{"compound": "HfVSe4", "space_group": "C2/m", "method": "r²SCAN+rVV10", "theoretical electronic band gap of a single layer [eV]": 0.00}
{"compound": "FrHCl6", "space_group": "C2/m", "method": "HSE06", "theoretical electronic band gap of a single layer [eV]": 4.47}
{"compound": "triclinic LiIn(IO3)4", "space_group": "P-1", "method": "r²SCAN+rVV10", "theoretical electronic band gap of a single layer [eV]": 3.77, "theoretical minimum direct band gap of the monolayer [eV]": 3.90, "theoretical single-layer band gap including spin-orbit interaction [eV]": 3.73}
{"compound": "orthorhombic Co2MnO6", "space_group": "Cmce", "method": "HSE06", "theoretical electronic band gap of a single layer [eV]": 2.64}
{"compound": "orthorhombic BiGaS3", "space_group": "Ama2", "method": "HSE06", "theoretical electronic band gap of a single layer [eV]": 2.65}
{"compound": "rhombohedral CuAsBr", "space_group": "R-3m", "method": "HSE06", "theoretical electronic band gap of a single layer [eV]": 0.64}
{"compound": "Sr6NiIr", "space_group": "C2/m", "method": "r²SCAN+rVV10", "theoretical electronic band gap of a single layer [eV]": 0.00}
{"compound": "monoclinic thallium(III) chloride", "space_group": "C2/m", "method": "HSE06", "theoretical electronic band gap of a single layer [eV]": 3.77}
{"compound": "MnInCl6", "space_group": "C2", "method": "HSE06", "theoretical electronic band gap of a single layer [eV]": 1.70}
{"compound": "monoclinic VSeCl", "space_group": "C2/m", "method": "HSE06", "theoretical electronic band gap of a single layer [eV]": 1.82}
{"compound": "TaS3", "space_group": "P21/m", "method": "HSE06", "theoretical electronic band gap of a single layer [eV]": 0.77}
{"compound": "Na2UI6", "space_group": "R-3", "method": "HSE06", "theoretical electronic band gap of a single layer [eV]": 2.83}